Computed values

Formula; Symmetry; System; Functional; Remark; Result
monoclinic hafnium dioxide; -; fluorine-lanthanum pair (F_O–La_Hf); HSE; -; "charge-state transition level (+/0) referenced to the VBM 0.52 eV; donor ionization energy (+/0) 5.17 eV; charge-state transition level (0/2-) referenced to the VBM 5.57 eV; charge-state transition level (0/2-) under the CBM 0.12 eV"
barium metaantimonate; P-31m; carbon substitutional on oxygen; r2SCAN with HSE06 band edges; further charges may be stable; "acceptor ionization energy (0/-) 4.04 eV; charge-state transition level (0/-) under the CBM 0.79 eV; charge-state transition level (-/2-) referenced to the VBM 4.17 eV; charge-state transition level (-/2-) under the CBM 0.66 eV"
magnesium thioaluminate; Pnma; antisite aluminum on the magnesium sublattice; HSE; further charges may be stable; "charge-state transition level (+/0) referenced to the VBM 3.61 eV; donor ionization energy (+/0) 0.46 eV"
monoclinic zirconium oxide; -; fluorine-strontium pair (F_O–Sr_Zr); HSE; "the host may rearrange around F_O–Sr_Zr(+2); the host may rearrange around F_O–Sr_Zr(+1)"; "charge-state transition level (2+/+) referenced to the VBM 0.44 eV; charge-state transition level (2+/+) under the CBM 4.76 eV"
BaAg2O2; I41/amd; C on O's site; HSE; further charges may be stable; "charge-state transition level (3+/2+) referenced to the VBM 0.62 eV; charge-state transition level (3+/2+) under the CBM 2.44 eV; charge-state transition level (2+/+) referenced to the VBM 0.80 eV; charge-state transition level (2+/+) under the CBM 2.25 eV; charge-state transition level (+/0) referenced to the VBM 1.38 eV; donor ionization energy (+/0) 1.68 eV"
alpha-vanadia; Pmmn; vanadium self-interstitial; HSE; further charges may be stable; "charge-state transition level (5+/4+) referenced to the VBM 0.23 eV; charge-state transition level (5+/4+) under the CBM 3.03 eV; charge-state transition level (4+/3+) referenced to the VBM 0.94 eV; charge-state transition level (4+/3+) under the CBM 2.32 eV; charge-state transition level (3+/2+) referenced to the VBM 2.26 eV; charge-state transition level (3+/2+) under the CBM 1.01 eV"
rutile tin(IV) oxide; P42/mnm; arsenic substitutional on oxygen; r2SCAN with HSE06 band edges; further charges may be stable; "charge-state transition level (+/0) referenced to the VBM 2.61 eV; donor ionization energy (+/0) 0.23 eV"
strontium vanadate fluorapatite (Sr5V3O12F); -; antisite fluorine on the oxygen sublattice, site 12i at 0.09 0.34 0.57; r2SCAN with HSE06 band edges; further charges may be stable; "charge-state transition level (+/0) referenced to the VBM 3.75 eV; donor ionization energy (+/0) 1.91 eV"